DFT results

With MACE-MPA-0 (machine-learned potential), we obtain for Mg2SnCdSe4 (P4/mmm) a K_0 of 57 GPa.
Calculations on niobium carbide (P-6m2) with PBEsol yield a K_0 of 287 GPa. As measured, NbC (NaCl type, Fm-3m) has a bulk modulus of 311 GPa.
With PBEsol, we obtain for Au3Zn2 (R-3m) a K_0 of 162 GPa.
Calculations on ordered Si0.5Ge0.5 (P-6m2) with optB88-vdW yield a K_0 of 72 GPa.
With MACE-MPA-0 (machine-learned potential), we obtain for ordered GaSb0.25As0.75 (P-43m) a K_0 of 54 GPa.
Calculations on selenium (P3121) with r²SCAN (remark: doubtful: it relaxed to a cell whose proportions differ from the given one's by over 8%) yield a K_0 of 14 GPa. In the lab, it shows a bulk modulus of 8.3 GPa (298 K).
Calculations on L12 PtPd3 (lattice fixed to that of MnPd3) with PBE yield a K_0 of 207 GPa.
With r2SCAN+rVV10, we obtain for Ga2CCl2 (P-3m1) a K_0 of 55 GPa.
Calculations on CaZrO2F2 (R3m) with SevenNet-0 (machine-learned potential) yield a K_0 of 124 GPa.
Calculations on Ba2YPaO6 (Fm-3m) with MACE-MPA-0 (machine-learned potential) yield a K_0 of 118 GPa.
With MACE-MPA-0 (machine-learned potential), we obtain for Hf4ZrC4O (R3m) a K_0 of 256 GPa.
With PET-MAD-S 1.6 (machine-learned potential), we obtain for VHfSi2 (Pmmm) a K_0 of 137 GPa.